First-principles data

monoclinic Zr2N2AtI in No. 15 / r²SCAN+D3(BJ) / volume per atom: 25 Å^3/atom
monoclinic Co3NiAg2Sb8 in No. 8 / MACE-MPA-0 (machine-learned potential) / bulk modulus B_0: 80 GPa
NpCuPO in P4/nmm / r2SCAN / D(E) averaged from about 0.4 eV below to about 0.4 eV above E_F: 0.725 states/eV per atom / spin polarization ratio near the Fermi energy: 82.49 % / maximum local spin moment: 2.853 μB
Sc2HfIr3 in P4/mmm, (110) surface, 8.8 Å film / r2SCAN / E_surf: 2.0 J/m2
rhombohedral Sc2Ge3S3Te3 in No. 160 / r2SCAN (remark: doubtful: it includes the strain energy of another functional's geometry) / formation energy: -0.8 eV/atom
MgSc4In3 in Pmma, Ta substituting for Sc (site 2 of 2), 1 in 16 / r²SCAN+SOC / substitution energy: 1.8 eV
trigonal MgPbSnSe3 in No. 156 / r2SCAN / lattice parameter a: 4.163 angstrom / lattice parameter c: 10.34 angstrom
monoclinic ZrPd6Au2 in No. 12 / HISS / D(E) averaged from about 0.2 eV below to about 0.2 eV above E_F: 0.232 states/eV per atom
4H-NbSe2 in P-6m2, Ag substituting for Nb (site 3 of 3), 1 in 12 / PET-MAD-S 1.6 (machine-learned potential) (remark: doubtful: it includes the strain energy of another functional's geometry) / substitution energy: 3.9 eV
TaSn3S6Se2, neutral S vacancy (site 3 of 6) in a sheet, 36-site supercell, all Δμ = 0 relative to the elemental phases / PET-OMAD-S (machine-learned potential) / E_form: 1.7 eV
trigonal GaAlSeS in No. 156, neutral native S interstitial, 36-site supercell, all Δμ = 0 relative to the elemental phases / LDA (remark: doubtful: it includes the strain energy of another functional's geometry) / E_form: 1.0 eV
LaCrAs2 in R-3m / WC / D(E) averaged from about 0.2 eV below to about 0.2 eV above E_F: 0.165 states/eV per atom / Fermi-surface average of v_F: 5.404 10⁵ m/s / spin polarization ratio near the Fermi energy: 1.11 % / maximum local spin moment: 3.261 μB
monoclinic TiTaCo2Al2 in No. 6 / r2SCAN / volume per atom: 14 Å^3/atom
hexagonal Ta3VN4 (11-20) in No. 187, 5.8 Å thick film / r²SCAN+D3(BJ) / work function: 4.3 eV
rocksalt indium nitride, Te-on-In substitution, 1 of 16 replaced / PBEsol / D(E) averaged from about 0.4 eV below to about 0.4 eV above E_F: 0.078 states/eV per atom
TaRh6Pt5 in Cmmm / mBEEF (remark: doubtful: it includes the strain energy of another functional's geometry) / formation energy: -0.3 eV/atom
Sr3Pt4Zn4 in I-42m, neutral Sr vacancy, 33-atom cell, from the pure elements / SevenNet-l3i5 (machine-learned potential) / E_form: 2.6 eV
K2NiF4-type dicalcium silicate, Mg-on-Ca substitution, 1 of 10 replaced / OFR2 / substitution energy: 2.0 eV
Co2NiCu3 in P3m1 / PBEsol / bulk modulus B_0: 197 GPa
Rh3Te8 in R-3, Se substituting for Te (4-fold site), 1 in 24 / MVS / D(E) averaged from about 0.4 eV below to about 0.4 eV above E_F: 0.305 states/eV per atom
monoclinic In6NSb2PAs2 in No. 8 / HSE06 (remark: doubtful: it includes the strain energy of another functional's geometry) / formation energy: -0.1 eV/atom
trigonal NbWCo4 in No. 164, neutral H interstitial, 36-site supercell, all Δμ = 0 relative to the elemental phases / r²SCAN+rVV10 (remark: doubtful: it includes the strain energy of another functional's geometry) / E_form: 0.2 eV
tetragonal Y2Sb in No. 139 / v2-sregTM / D(E) averaged from about 0.4 eV below to about 0.4 eV above E_F: 1.067 states/eV per atom
Sc2Ir in Fd-3m / TM (remark: doubtful: it includes the strain energy of another functional's geometry) / formation energy: -0.7 eV/atom